DFT results

HfZr4Zn in P4/mmm
functional: r2SCAN+SOC
remark: doubtful: it includes the strain energy of another functional's geometry
ΔEf: -0.07 eV per atom

Ag₄Al₇ in P1, Mg-on-Ag substitution (site 2 of 4), 1 in 12
functional: PBEsol
substitutional energy: 0.02 eV